compound, symmetry, case, functional, remark, activation energy for diffusion with a frozen-in vacancy concentration [eV]
VN, P-6m2, "Cu migration by the vacancy mechanism, on N's site, paired with a vacancy of N", r²SCAN, this method missed its lab check; an upper bound, 2.44
NTa2, P-31m, "Cu diffusing by the vacancy mechanism, on the Ta sublattice, in a pair with one Ta vacancy", r²SCAN, this method missed its lab check, 3.17
RuTi, Pm-3m, "Al diffusing by the vacancy mechanism, on the Ru sublattice, in a pair with one Ru vacancy", RPBE on r²SCAN geometries, the same calculation in r2SCAN missed its lab check; a structure wasn't relaxed in its final electronic state; an upper bound, 3.94
Si2Ta, P6222, "Ni diffusing by the vacancy mechanism, on the Si sublattice, in a pair with one Si vacancy", PBEsol on r²SCAN geometries, the same calculation in r2SCAN missed its lab check, 1.23
AlNTi2, P63/mmc, "Ru diffusing by the vacancy mechanism, on the Al sublattice, in a pair with one Al vacancy", PBEsol on r²SCAN geometries, the same calculation in r2SCAN missed its lab check, 0.84
AlNi, Pm-3m, "Rh diffusing by the vacancy mechanism, on the Al sublattice, in a pair with one Al vacancy", optB86b-vdW on r²SCAN geometries, "the same calculation in r2SCAN missed its lab check; a lower, disordered structure isn't counted; an upper bound", 1.76
Al2Cu, I4/mcm, "Pd diffusing by the vacancy mechanism, on the Al sublattice, in a pair with one Al vacancy", r²SCAN, this method missed its lab check, 0.70
CTa, Fm-3m, "Al diffusing by the vacancy mechanism, on the C sublattice, in a pair with one C vacancy", optB86b-vdW on r²SCAN geometries, the same calculation in r2SCAN missed its lab check, 2.18